DFT results

a free-standing (-111) film of 3 cation layers cut from monoclinic (P21/c) ZrO2, with 4 × (O replaced by 2 F) on each face per 44 Å² cell
functional: HSE06 on r2SCAN+rVV10 geometries
remark: not checked against measurements
surface energy per unit area (mean of both faces, relative to the crystal and free HF and H2O at 0 K): -1.06 J m⁻²
formation energy relative to bulk monoclinic P21/c and gas-phase HF and H<sub>2</sub>O at 0 K: -488.0 meV per cation
reaction energy ΔE<sub>r</sub> of the pristine film with HF, releasing H<sub>2</sub>O, per O replaced by 2 F (negative if favourable): -1.456 eV
magnitude of the vacuum-level step across the film: 0.00 eV
change in ionization potential relative to the bare film (from the bulk VBM, averaged over both surfaces): 2.72 eV

free-standing (201) slab of antipolar orthorhombic (Pbca) HfO<sub>2</sub> with 7 cation layers, indices in the a, b, c = 10.0, 5.2, 5.0 Å setting, adsorbate-free
functional: r2SCAN on r2SCAN+rVV10 geometries
remark: not checked against measurements
surface energy per unit area (mean of both faces): 1.72 J m⁻²
energy above the bulk monoclinic (P21/c) polymorph: 611.0 meV per cation
energy of the parent bulk crystal relative to the bulk monoclinic (P21/c) phase: 44.1 meV per cation
magnitude of the vacuum-level step across the film: 0.01 eV

a free-standing (110) film of 8 cation layers cut from monoclinic (P21/c) Hf0.5Zr0.5O2, Hf and Zr in alternate planes, 2×1 cell, bare
functional: PBEsol on r2SCAN+rVV10 geometries
remark: not checked against measurements
surface energy per unit area (mean of both faces): 1.45 J m⁻²
energy above the bulk monoclinic (P21/c) polymorph: 432.3 meV per cation
energy of the parent bulk crystal relative to the bulk monoclinic (P21/c) phase: 0.1 meV per cation
magnitude of the vacuum-level step across the film: 0.04 eV